Q: What does PET-OMAD-S (machine-learned potential) give for AlRbPH [P6₃mc] (remark: without LO-TO splitting)?
A: The top optical phonon is 1649 cm⁻¹.

Q: What does r2SCAN meta-GGA give for Cd₂BeTe₃ [P3m1] (-1.2% biaxial strain in the (0001) plane) (remark: without LO-TO splitting)?
A: The top optical phonon is 473 cm⁻¹.

Task: estimate the GGA-PBEsol result for HfTiVN3 [Imm2] (remark: without LO-TO splitting).
Answer: top optical phonon 608 cm⁻¹

Q: What does r2SCAN meta-GGA give for Bi₂Ti₄Sb₅As [Amm2] (-1.2% biaxial strain in the (010) plane) (remark: without LO-TO splitting)?
A: The top optical phonon is 282 cm⁻¹.

Task: estimate the r2SCAN meta-GGA result for Nb2Ta [C2/m] (+1.5% uniaxial strain along [100], other dimensions held) (remark: without LO-TO splitting).
Answer: top optical phonon 187 cm⁻¹

Q: What does MACE-MPA-0 (machine-learned potential) give for GaAlZn₃CdAu₂S₈ [P1] (remark: without LO-TO splitting)?
A: The top optical phonon is 420 cm⁻¹.

Q: What does PET-MAD-S 1.6+D3(BJ) (machine-learned potential) give for InRbCs₂F₄ [P2/m] (remark: without LO-TO splitting)?
A: The top optical phonon is 238 cm⁻¹.

Task: estimate the GGA-PBEsol result for Ti6Al2P [P-62m] (remark: without LO-TO splitting).
Answer: top optical phonon 427 cm⁻¹

Q: What does r2SCAN meta-GGA give for Ni₂Al₃ [Immm] (+2% biaxial strain in the (100) plane, other dimensions held) (remark: without LO-TO splitting)?
A: The top optical phonon is 344 cm⁻¹.

Task: estimate the GGA-PBEsol result for Nb2Pd [I4/mcm] (-0.8% biaxial strain in the (001) plane) (remark: without LO-TO splitting).
Answer: top optical phonon 302 cm⁻¹

Task: estimate the r2SCAN meta-GGA result for CsAg2ScP2O8 [P-3m1] (on the lattice of CsK2ScP2O8) (remark: without LO-TO splitting).
Answer: top optical phonon 1096 cm⁻¹

Q: What does r2SCAN meta-GGA give for Na2ThAs2 [P-3m1] (+1.2% biaxial strain in the (11-20) plane) (remark: without LO-TO splitting)?
A: The top optical phonon is 194 cm⁻¹.